DFT results

Within r2SCAN+rVV10, Ga2BaSiTe6 (I422) is found to have a volume of 35.1 Å^3/atom.
ZnPdLa2 (Fm-3m) was studied in r²SCAN, where its volume equals 25.6 Å^3/atom.
Within r²SCAN, Na4BaO3 (R3) is found to have a volume of 15.5 Å^3/atom.
Within r2SCAN+rVV10, Cd3MgCl8 (R-3m) is found to have a volume of 24.1 Å^3/atom.
Within r2SCAN+rVV10, potassium calcium triiodide (Cmcm) is found to have a volume of 39.3 Å^3/atom.
Ga3CuCo (P3m1) was studied in GGA-PBE, where its volume equals 14.6 Å^3/atom.
Pb2InMnHf2 (P4/mmm) was studied in r²SCAN, where its volume equals 24.6 Å^3/atom.
AgLaC (C2/m) (without spin polarization) was studied in r2SCAN+rVV10, where its volume equals 20.4 Å^3/atom.
Within r²SCAN, BaPd4Cd (Cmmm) is found to have a volume of 20.3 Å^3/atom.
Within r²SCAN, BiPd2 (I4/mmm) is found to have a volume of 18.6 Å^3/atom.
Within r²SCAN, Ti3As4Se2S4 (P-3m1) is found to have a volume of 22.5 Å^3/atom.
V2Zr3As3 (P4/nmm) was studied in r2SCAN+rVV10, where its volume equals 17.3 Å^3/atom.